amorphous oxide with a metal composition of In:Ga:Zn = 1:1:4, O atom (bonded to 1 In, 1 Ga and 2 Zn; 3.66 Å from the defect) at interstitial H (charge -1; as a hydroxyl; nearest metals Zn at 2.5 Å, Zn at 2.5 Å, Zn at 2.5 Å, Zn at 2.8 Å and Ga at 3.2 Å) | DFT (r2SCAN) (remark: not checked against measurements; a learned potential made the glass; it may ionize in a larger cell; metals trap two of the electrons, and in HSE06 such forms are almost never as stable as charge +1; without the cell's charged background, about 0.2 eV higher per unit of positive charge; with the core hole its sign may differ) | ΔE$_{B}$(O 1s, initial state) with respect to the pristine-film O average 0.24 eV | O 1s binding energy shift without final-state effects, relative to the same atom in the absence of the defect -0.50 eV
amorphous HfO$_{2}$ on single-layer WSe$_{2}$, Hf atom (bonded to 6 O at 1.97 to 2.48 Å; 4.8 Å from the defect's centre; 3.5 Å into the amorphous HfO2 from the interface) at an O vacancy with added H (charge +3; 0.9 Å into the amorphous HfO2 from the interface) in a stack | r2SCAN ΔSCF on HSE06+D3(BJ) geometries (remark: atoms' shifts narrowly missed their lab check; one small model of the interface; includes a wider rearrangement of the stack; an unsure alignment; atoms move off their sites; the passivant doesn't stay bonded at the defect; the frozen core made Hf's shifts 21% too large in test molecules) | XPS binding-energy shift of Hf 4f from the same atom's defect-free value 0.70 eV
rhombohedral perovskite LaAlO$_{3}$, hafnium–vacancy defect pair (Hf$_{Al}$–V$_{Al}$), charge -2, atom: O with 1 Al at 1.80 Å and 4 La at 2.38 to 2.73 Å, 2.1 Å from the defect | HSE06 ΔSCF on r2SCAN geometries (remark: such values missed their lab check) | O 1s core-level binding energy shift from the defect-free crystal -1.13 eV
indium gallium oxide (amorphous, 1 In per 5 Ga), In atom (bonded to 5 O; to 4 O without the defect; 3.83 Å from the defect) at interstitial H (charge -1; as H on metal; nearest metals Ga at 1.5 Å, In at 2.5 Å, Ga at 2.8 Å, Ga at 2.9 Å and Ga at 3.2 Å) | DFT (r2SCAN) (remark: such values missed their lab check, which had only other elements; a learned potential made the glass; usually not the lowest form at this charge) | nuclear quadrupole interaction constant C_Q(¹¹⁵In) -188 MHz | asymmetry parameter η of the electric field gradient tensor 0.34
bare (0001)-oriented cobalt surface, ordered monolayer of the carboxylic acid C12H22O2 (R-COOH → RCOO* + ½ H2, R = undec-10-enyl), 5.44 molecules per nm², 2 per cell | rev-vdW-DF2 (remark: this kind of calculation missed its lab check; such tilts were far too large) | average angle between the molecular tails and the surface normal 21 degrees
bare (111)-oriented platinum surface, ordered monolayer of the thiol C11H25NS (R-SH → RS* + ½ H2, R = 11-aminoundecyl) | r2SCAN+rVV10 on rev-vdW-DF2 geometries (remark: not checked against measurements; a small difference, which magnifies errors) | grafting energy per additional molecule between grafting densities of 3.75 and 4.28 nm⁻² (negative = favourable) -2.1 eV | grafting energy per additional molecule between grafting densities of 4.28 and 5.00 nm⁻² (negative = favourable) -1.8 eV
bare Pnma-NiSi(010) (shortest cell edge along b), surface Si atom (bonded to 4 Ni and Si, and to Ru of the adsorbate; 0.2 Å above the adsorbate-free surface's top heavy atom; one of 2 alike) beside intact adsorbed RuCp2, coverage 0.89 per nm² | r2SCAN ΔSCF on r2SCAN+rVV10 geometries (remark: its lab check passed, but had no case like this; the thin slab distorts; the surface is metastable, as it has a lower form; partly dissociated, with a bond stretched by over 18%) | Si 2p3/2 core-level binding energy (CLBE, Fermi-level reference, aligned to one measured peak) 99.10 eV | E$_{B}$(Si 2p3/2) − E$_{B}$(substrate Si 2p3/2) -0.47 eV | Si 2p3/2 initial-state shift vs. the substrate line -0.44 eV | final-state relaxation term in BE(Si 2p3/2) − BE(substrate Si 2p3/2) -0.03 eV
TaAl$_{3}$ [I4/mmm, #139], D022 structure, in compression along [110], other stresses relaxed | DFT-PBEsol (remark: past the first instability in r2SCAN) | compressive Cauchy stress at a compressive strain of 14% 81.7 GPa | compressive Cauchy stress at a compressive strain of 16% 102.3 GPa | compressive Cauchy stress at a compressive strain of 18% 126.5 GPa | compressive Cauchy stress at a compressive strain of 20% 154.4 GPa | compressive Cauchy stress at a compressive strain of 22% 186.8 GPa | compressive Cauchy stress at a compressive strain of 24% 223.3 GPa
Ag substituting for Cu at the (211) twin boundary in θ-CuAl2, 2.71 solute atoms per nm² | DFT (r2SCAN) (remark: may include another fault beside the boundary) | shortest Ag-Cu contact 2.48 Å | shortest Ag-Al contact 2.63 Å | Q$_{Bader}$ of solute Ag -1.50 e | additional expansion perpendicular to the boundary plane vs. the clean boundary 0.18 Å
diamond cubic Si [Fd$\bar{3}$m, #227], bismuth–chlorine defect pair (Bi$_{Si}$–Cl$_{i}$), net spin 0 μB at charge +2 and 1 μB at charge +1 | DD-r2SCAN (remark: one charge is never the lowest (negative U); the pair isn't bound at some charges; such values missed their lab check) | vertical absorption energy for exciting an electron from the defect at charge +1 to the conduction band 0.78 eV | classical (Franck-Condon) emission energy for radiative hole capture at charge +1 0.37 eV
Ge DB backed by three Ge atoms near the Ge(001)/Al$_{2}$O$_{3}$ interface, 0.7 Å into the Ge from interface 1, the upper (001) face of Ge against Al2O3, total charge 0, reaction: Ge-H + H′2 → Ge-H′ + HH′ | HISS (remark: one path at one site in one model; an end point may not be fully relaxed; the climb out of an intermediate well exceeds this barrier; more than one step, with one saddle converged; HSE06 and r2SCAN have different tops; not checked against measurements) | activation energy for the reverse reaction, E$_{a}$,r 0.29 eV
gas-phase reaction Co(CH$_{2}$CHCH$_{2}$)(CO)$_{3}$ + HI → CoI(CO)$_{3}$ + CH$_{3}$CHCH$_{2}$ | PW6B95-D3(BJ) on a saddle from the learned potential OrbMol-v2 (remark: not checked against measurements; DFT didn't confirm this saddle) | triplet transition-state electronic energy versus separated reactants 78.4 kJ mol⁻¹